Calculated properties

DFT (LDA) predicts that Sn2PtS3Se3 in No. 156 (at 2 GPa) has a mean atomic volume of 20.4 A^3/atom.